At the transition-state theory on r²SCAN+rVV10 level, the reaction Si-N + HBr → Si-Br + H-N of one molecule with one Si-N bond in amorphous Si36N22C28H54 (SiCN:H, [H] = 39 at.%) (at one 1.79 Å bond picked for a low product, with the attacked Si bonded to 4 N, and the leaving N to 3 Si at angles of 112° and 127° to the bond) (remark: not checked against measurements; the glass is a bond-switching model; no tunnelling or back reaction) shows a log10 of the pre-exponential factor in s⁻¹ at 900 °C, including the zero-point contribution of 11.7.